Calculated properties

NbSi2 in P6_222, lithium diffusing by the vacancy mechanism, Si-site species + V_Si pair, chemical-potential range cut off by elemental precipitation or spontaneous vacancies, stability against other compounds not imposed / r2SCAN (remark: this method missed its lab check; diffusion in real samples may be far faster) / activation energy of diffusion with equilibrium vacancies, Nb-rich: 2.37 eV / activation energy of diffusion with equilibrium vacancies, Si-rich: 3.17 eV
IrO2 in P42/mnm, Ta migration by the vacancy mechanism, on Ir's site, paired with a vacancy of Ir, rich limits set by the pure elements or spontaneous vacancies, ignoring other compounds / RPBE on r²SCAN geometries (remark: the same calculation in r2SCAN missed its lab check; a lower path may be missing; diffusion in real samples may be far faster) / activation energy of diffusion with equilibrium vacancies, Ir-rich: 6.00 eV / activation energy of diffusion with equilibrium vacancies, O-rich: 4.18 eV
V2AlC in P63/mmc, Ga migration by the vacancy mechanism, on Al's site, paired with a vacancy of Al / r2SCAN (remark: this method missed its lab check; diffusion in real samples may be far faster) / Q with thermal equilibrium vacancies (relative to bulk Al): 3.74 eV
Ni2Al3 in P-3m1, lithium diffusing by the vacancy mechanism, Al-site species + V_Al pair, chemical-potential range cut off by elemental precipitation or spontaneous vacancies, stability against other compounds not imposed / RPBE on r²SCAN geometries (remark: the same calculation in r2SCAN missed its lab check; an upper bound; diffusion in real samples may be far faster) / activation energy of diffusion with equilibrium vacancies, Ni-rich: 2.47 eV / activation energy of diffusion with equilibrium vacancies, Al-rich: 3.46 eV
RuSi in Pm-3m, lithium diffusing by the vacancy mechanism, Ru-site species + V_Ru pair, chemical-potential range cut off by elemental precipitation or spontaneous vacancies, stability against other compounds not imposed / optB86b-vdW on r²SCAN geometries (remark: the same calculation in r2SCAN missed its lab check; an upper bound; sensitive to the numerical settings; diffusion in real samples may be far faster) / activation energy of diffusion with equilibrium vacancies, Ru-rich: 4.81 eV / activation energy of diffusion with equilibrium vacancies, Si-rich: 4.21 eV
W in Im-3m, bismuth diffusing by the vacancy mechanism, on the W sublattice, in a pair with one W vacancy / PBEsol on r²SCAN geometries (remark: the same calculation in r2SCAN missed its lab check on differences between solutes) / Q with thermal equilibrium vacancies: 4.59 eV / extrinsic diffusion activation energy (fixed vacancy concentration): 1.18 eV
Hf in P63/mmc, Rh migration by the vacancy mechanism, on Hf's site, paired with a vacancy of Hf / r2SCAN (remark: this method missed its lab check on differences between solutes) / Q with thermal equilibrium vacancies: 3.18 eV / extrinsic diffusion activation energy (fixed vacancy concentration): 0.65 eV
Rh in Fm-3m, Sb migration by the vacancy mechanism, on Rh's site, paired with a vacancy of Rh / RPBE on r²SCAN geometries (remark: the same calculation in r2SCAN missed its lab check on differences between solutes) / Q with thermal equilibrium vacancies: 3.11 eV / extrinsic diffusion activation energy (fixed vacancy concentration): 1.36 eV
Ti3SiC2 in P63/mmc, Sc migration by the vacancy mechanism, on Si's site, paired with a vacancy of Si / PBEsol on r²SCAN geometries (remark: the same calculation in r2SCAN missed its lab check; diffusion in real samples may be far faster) / Q with thermal equilibrium vacancies (relative to bulk Si): 3.51 eV
Mo in Im-3m, Be migration by the vacancy mechanism, on Mo's site, paired with a vacancy of Mo / optB86b-vdW on r²SCAN geometries (remark: the same calculation in r2SCAN missed its lab check on differences between solutes) / Q with thermal equilibrium vacancies: 4.07 eV / extrinsic diffusion activation energy (fixed vacancy concentration): 1.17 eV
RuAl in Pm-3m, vacancy-mediated ruthenium self-diffusion, self-diffusion, chemical potentials bounded by the elemental phases or spontaneous vacancy formation, competing compounds not considered / PBEsol on r²SCAN geometries (remark: the same calculation in r2SCAN missed its lab check; diffusion in real samples may be far faster) / activation energy of diffusion with equilibrium vacancies, Ru-rich: 4.07 eV / activation energy of diffusion with equilibrium vacancies, Al-rich: 2.82 eV
NiAl in Pm-3m, cadmium diffusing by the vacancy mechanism, Ni-site species + V_Ni pair, chemical-potential range cut off by elemental precipitation or spontaneous vacancies, stability against other compounds not imposed / PBEsol on r²SCAN geometries (remark: the same calculation in r2SCAN missed its lab check; an upper bound; diffusion in real samples may be far faster) / activation energy of diffusion with equilibrium vacancies, Ni-rich: 3.65 eV / activation energy of diffusion with equilibrium vacancies, Al-rich: 2.53 eV
TiC in Fm-3m, rhodium diffusing by the vacancy mechanism, Ti-site species + V_Ti pair, chemical-potential range cut off by elemental precipitation or spontaneous vacancies, stability against other compounds not imposed / r2SCAN (remark: this method missed its lab check; an upper bound; a lower path may be missing; diffusion in real samples may be far faster) / activation energy of diffusion with equilibrium vacancies, Ti-rich: 9.57 eV / activation energy of diffusion with equilibrium vacancies, C-rich: 8.77 eV
TiB2 in P6/mmm, chromium diffusing by the vacancy mechanism, Ti-site species + V_Ti pair, chemical-potential range cut off by elemental precipitation or spontaneous vacancies, stability against other compounds not imposed / optB86b-vdW on r²SCAN geometries (remark: the same calculation in r2SCAN missed its lab check; may not be converged with the cell's size; diffusion in real samples may be far faster) / activation energy of diffusion with equilibrium vacancies, Ti-rich: 10.50 eV / activation energy of diffusion with equilibrium vacancies, B-rich: 7.21 eV
Ta2C in P-3m1, Cd migration by the vacancy mechanism, on Ta's site, paired with a vacancy of Ta, rich limits set by the pure elements or spontaneous vacancies, ignoring other compounds / r2SCAN (remark: this method missed its lab check; diffusion in real samples may be far faster) / activation energy of diffusion with equilibrium vacancies, Ta-rich: 8.37 eV / activation energy of diffusion with equilibrium vacancies, C-rich: 7.27 eV
MoC in P-6m2, lithium diffusing by the vacancy mechanism, Mo-site species + V_Mo pair, chemical-potential range cut off by elemental precipitation or spontaneous vacancies, stability against other compounds not imposed / RPBE on r²SCAN geometries (remark: the same calculation in r2SCAN missed its lab check; diffusion in real samples may be far faster) / activation energy of diffusion with equilibrium vacancies, Mo-rich: 7.56 eV / activation energy of diffusion with equilibrium vacancies, C-rich: 7.19 eV
ZrC in Fm-3m, rhenium diffusing by the vacancy mechanism, Zr-site species + V_Zr pair, chemical-potential range cut off by elemental precipitation or spontaneous vacancies, stability against other compounds not imposed / PBEsol on r²SCAN geometries (remark: the same calculation in r2SCAN missed its lab check; a lower path may be missing; diffusion in real samples may be far faster) / activation energy of diffusion with equilibrium vacancies, Zr-rich: 11.33 eV / activation energy of diffusion with equilibrium vacancies, C-rich: 10.36 eV
NiSi2 in Fm-3m, cadmium diffusing by the vacancy mechanism, Si-site species + V_Si pair, chemical-potential range cut off by elemental precipitation or spontaneous vacancies, stability against other compounds not imposed / PBEsol on r²SCAN geometries (remark: the same calculation in r2SCAN missed its lab check; an upper bound; diffusion in real samples may be far faster) / activation energy of diffusion with equilibrium vacancies, Ni-rich: 1.32 eV / activation energy of diffusion with equilibrium vacancies, Si-rich: 2.00 eV
ZrB2 in P6/mmm, silver diffusing by the vacancy mechanism, Zr-site species + V_Zr pair, chemical-potential range cut off by elemental precipitation or spontaneous vacancies, stability against other compounds not imposed / PBEsol on r²SCAN geometries (remark: the same calculation in r2SCAN missed its lab check; may not be converged with the cell's size; diffusion in real samples may be far faster) / activation energy of diffusion with equilibrium vacancies, Zr-rich: 10.47 eV / activation energy of diffusion with equilibrium vacancies, B-rich: 7.23 eV
VN in P-6m2, Cd migration by the vacancy mechanism, on V's site, paired with a vacancy of V, rich limits set by the pure elements or spontaneous vacancies, ignoring other compounds / PBEsol on r²SCAN geometries (remark: the same calculation in r2SCAN missed its lab check; a structure wasn't relaxed in its final electronic state; diffusion in real samples may be far faster) / activation energy of diffusion with equilibrium vacancies, V-rich: 6.97 eV / activation energy of diffusion with equilibrium vacancies, N-rich: 4.22 eV
RhSi in Pnma, W migration by the vacancy mechanism, on Rh's site, paired with a vacancy of Rh, axes b < a < c, rich limits set by the pure elements or spontaneous vacancies, ignoring other compounds / optB86b-vdW on r²SCAN geometries (remark: the same calculation in r2SCAN missed its lab check; an upper bound; diffusion in real samples may be far faster) / activation energy of diffusion with equilibrium vacancies, Rh-rich: 5.15 eV / activation energy of diffusion with equilibrium vacancies, Si-rich: 3.58 eV
WC in P-6m2, gallium diffusing by the vacancy mechanism, W-site species + V_W pair, chemical-potential range cut off by elemental precipitation or spontaneous vacancies, stability against other compounds not imposed / PBEsol on r²SCAN geometries (remark: the same calculation in r2SCAN missed its lab check; diffusion in real samples may be far faster) / activation energy of diffusion with equilibrium vacancies, W-rich: 9.50 eV / activation energy of diffusion with equilibrium vacancies, C-rich: 9.00 eV
Ru in P63/mmc, Rh migration by the vacancy mechanism, on Ru's site, paired with a vacancy of Ru / PBEsol on r²SCAN geometries (remark: the same calculation in r2SCAN missed its lab check on differences between solutes) / Q with thermal equilibrium vacancies: 5.34 eV / extrinsic diffusion activation energy (fixed vacancy concentration): 2.30 eV
TaN in P-6m2, cadmium diffusing by the vacancy mechanism, Ta-site species + V_Ta pair, chemical-potential range cut off by elemental precipitation or spontaneous vacancies, stability against other compounds not imposed / RPBE on r²SCAN geometries (remark: the same calculation in r2SCAN missed its lab check; diffusion in real samples may be far faster) / activation energy of diffusion with equilibrium vacancies, Ta-rich: 5.86 eV / activation energy of diffusion with equilibrium vacancies, N-rich: 3.97 eV
Mo2C in Pbcn, sodium diffusing by the vacancy mechanism, on the Mo site, paired with a V_Mo, axes a < c < b, rich limits from the pure elements or spontaneous vacancy formation, competing phases ignored / RPBE on r²SCAN geometries (remark: the same calculation in r2SCAN missed its lab check; diffusion in real samples may be far faster) / activation energy of diffusion with equilibrium vacancies, Mo-rich: 5.07 eV / activation energy of diffusion with equilibrium vacancies, C-rich: 4.79 eV
TiSi2 in Cmcm, Ir migration by the vacancy mechanism, on Ti's site, paired with a vacancy of Ti, axes a < c < b, rich limits set by the pure elements or spontaneous vacancies, ignoring other compounds / optB86b-vdW on r²SCAN geometries (remark: the same calculation in r2SCAN missed its lab check; diffusion in real samples may be far faster) / activation energy of diffusion with equilibrium vacancies, Ti-rich: 6.54 eV / activation energy of diffusion with equilibrium vacancies, Si-rich: 4.85 eV
Ti2CN in I41/amd, Ga migration by the vacancy mechanism, an ordered alloy, on Ti's site, paired with a vacancy of Ti / PBEsol on r²SCAN geometries (remark: the same calculation in r2SCAN missed its lab check; diffusion in real samples may be far faster) / Q with thermal equilibrium vacancies (relative to bulk Ti): 10.17 eV
IrSi in Pnma, niobium diffusing by the vacancy mechanism, Ir sublattice, paired with V_Ir, lattice parameters b < a < c, rich limits at the elemental references or the onset of spontaneous vacancy formation, other compounds not considered / RPBE on r²SCAN geometries (remark: the same calculation in r2SCAN missed its lab check; an upper bound; diffusion in real samples may be far faster) / activation energy of diffusion with equilibrium vacancies, Ir-rich: 4.30 eV / activation energy of diffusion with equilibrium vacancies, Si-rich: 2.97 eV
V2N in P-31m, Si migration by the vacancy mechanism, on V's site, paired with a vacancy of V, rich limits set by the pure elements or spontaneous vacancies, ignoring other compounds / r2SCAN (remark: this method missed its lab check; diffusion in real samples may be far faster) / activation energy of diffusion with equilibrium vacancies, V-rich: 4.86 eV / activation energy of diffusion with equilibrium vacancies, N-rich: 3.21 eV
NbC in Fm-3m, lithium diffusing by the vacancy mechanism, Nb-site species + V_Nb pair, chemical-potential range cut off by elemental precipitation or spontaneous vacancies, stability against other compounds not imposed / optB86b-vdW on r²SCAN geometries (remark: the same calculation in r2SCAN missed its lab check; may not be converged with the cell's size; diffusion in real samples may be far faster) / activation energy of diffusion with equilibrium vacancies, Nb-rich: 8.19 eV / activation energy of diffusion with equilibrium vacancies, C-rich: 8.07 eV
Ti2AlC in P63/mmc, Ni migration by the vacancy mechanism, on Al's site, paired with a vacancy of Al / RPBE on r²SCAN geometries (remark: the same calculation in r2SCAN missed its lab check; a lower path may be missing; diffusion in real samples may be far faster) / Q with thermal equilibrium vacancies (relative to bulk Al): 3.44 eV
CoSi2 in Fm-3m, bismuth diffusing by the vacancy mechanism, Si-site species + V_Si pair, chemical-potential range cut off by elemental precipitation or spontaneous vacancies, stability against other compounds not imposed / r2SCAN (remark: this method missed its lab check; diffusion in real samples may be far faster) / activation energy of diffusion with equilibrium vacancies, Co-rich: 2.28 eV / activation energy of diffusion with equilibrium vacancies, Si-rich: 2.90 eV